At the DFT (r2SCAN) level, bcc Ta shows a lattice constant a of 3.305 Å, a density of 16.65 g/cm³, a mean distance to the nearest neighbour of 2.862 Å and a shortest distance between two atoms of 2.862 Å. In experiments on Ta (Im-3m), a = 3.298 Å (bcc, 298 K, X-ray diffraction) and the density is 16.6 g/cm³ (bulk).

According to DFT (r2SCAN), Y<sub>3</sub>PdAl<sub>3</sub>Si<sub>2</sub> [P-62m] has a lattice constant a of 6.880 Å, a lattice constant c of 4.255 Å, a density of 4.857 g/cm³, a mean distance to the nearest neighbour of 2.746 Å and a shortest distance between two atoms of 2.680 Å.